Computed values

Calculations on ordered Zr0.5Hf0.5Se2 in P2/m, no. 10 with vdW-DF-C09 yield a volume of 24.5 Å³/atom.